Simulation summary

| Compound | System | Functional | Remark | Relative free energy of the product complex (PC) at 25 °C, with the sum of the isolated reactants set to zero [kJ/mol] |
|---|---|---|---|---|
| aqueous-phase scission of the germanium–oxygen bond in GeCl3-OGeH3 (a molecular model for GeO2) by H2O2 (whose oxygen–oxygen bond stays intact) | 3 extra explicit H2O, [etchant] = 1 M, associative pathway | r2SCAN-D4/SMD//B3LYP-D4 | this method missed its lab check | 24.5 |
| aqueous SiF3-OSiH3 + HF2⁻ reaction (Si–O cleavage, SiO2 cluster model) | 3 extra explicit H2O, [etchant] = 1 M, associative pathway | ωB97M-V/C-PCM//B3LYP-D4 | this method missed its lab check | -39.0 |
| aqueous Si(OH)3-SnH3 + OH⁻ reaction (Si–Sn cleavage, SiGeSn cluster model) | 3 extra explicit H2O, [etchant] = 1 M, associative pathway | PBE0-D3(BJ)/SMD//B3LYP-D4 | this method missed its lab check | -88.0 |
| the aqueous cleavage of the Si-O bond of SiF3-OSiH3 (a cluster model of SiO2) by HF with HCl | 3 further explicit waters, etchant at 1 mol/L, its parts already together, associative path | DLPNO-CCSD(T)/CBS//B3LYP-D4 plus ωB97M-V/SMD solvation | this method missed its lab check | 24.4 |
| H3PO4-assisted aqueous reaction of H2O with the ring cluster Si(OH)2NH(SiH2NH)3 (a model of silicon nitride) that breaks the Si–N bond of Si(OH)2-NH | 3 extra explicit H2O, [etchant] = 1 M, associative pathway | LC-ωPBE-D3(BJ)/SMD//B3LYP-D4 | this method missed its lab check | -18.1 |
| cleavage of the Sn–O bond in the tin-oxo resist model cluster Sn(CH3)(OH)2-OSn(OH)2CH3 by aqueous NH3 | 1 M etchant, 3 more waters treated explicitly, bond from the metal to the incoming group forms first | ωB97M-V/C-PCM//B3LYP-D4 | this method missed its lab check; includes the metal's uptake of water; the metal may hold too few waters; forms with a further bridge, which can be much lower, were left out | -15.0 |
| aqueous cleavage of the In-O bond of In(OH)2(H2O)-OZn(OH)(H2O)2 (a cluster model of an oxide of In, Ga, Zn or Sn, such as IGZO or ITO) by HCl | 3 extra explicit H2O, [preassociated etchant] = 1 M, via initial coordination of the entering group to the metal | ωB97M-V/SMD//B3LYP-D4 | this method missed its lab check; includes the metal's uptake of water; the metal may hold too few waters; forms with a further bridge, which can be much lower, were left out | -56.2 |
| the aqueous cleavage of the Si-Si bond of Si(OH)3-SiH3 (a cluster model of silicon) by OH⁻ | 6 further explicit waters, etchant at 1 mol/L, associative path | PBE0-D3(BJ)/SMD//B3LYP-D4 | this method missed its lab check | -109.5 |
| two-HF pathway for Ga–O cleavage in the Ga(OH)2(H2O)-OGa(OH)2(H2O) model of Ga2O3 in aqueous solution | 3 extra explicit H2O, [preassociated etchant] = 1 M, via initial coordination of the entering group to the metal | ωB97M-V/SMD//B3LYP-D4 | this method missed its lab check; includes the metal's uptake of water; the metal may hold too few waters; forms with a further bridge, which can be much lower, were left out | -37.9 |
| breaking of the Si-N bond by F⁻(aq) in silicon nitride modeled as the cluster Si(NH2)2(OH)-NHSiH3 | 3 extra explicit H2O, [etchant] = 1 M, associative pathway | ωB97M-V/C-PCM//B3LYP-D4 | this method missed its lab check | 15.9 |
| H3PO4-induced Si–F bond rupture in SiF3-F in aqueous media | 3 extra explicit H2O, [etchant] = 1 M, associative pathway | ωB97M-V/SMD//B3LYP-D4 | this method missed its lab check | 17.4 |
| aqueous cleavage of the Si-C bond of Si(OH)3-C≡CH (a cluster model of a low-k film, as made or after a plasma) by F⁻ | 3 extra explicit H2O, [etchant] = 1 M, associative pathway | ωB97M-V/C-PCM//B3LYP-D4 | this method missed its lab check | -34.6 |